Calculated properties

thermal ALD of NiSi on Ni/Si-terminated NiSi(010) (axes b < a < c) from Ni(PF3)4, then SiHCl3, then H2, doses: 10 Pa for 2 s then 100 Pa for 10 s then 100 Pa for 10 s, with 5 s purges by a mean-field microkinetic model on r2SCAN+rVV10//rev-vdW-DF2 (worse than guessing on published processes) (remark: this model missed its lab check; some by-products' volatility is assumed; saturation is unsure, as dense layers rebuild the surface; no growth of NiSi; that may be false, as this functional puts deposition too far uphill) → net growth per cycle (GPC) of Ni at 400 °C -0.020 atoms/nm², net growth per cycle (GPC) of Si at 400 °C -0.020 atoms/nm²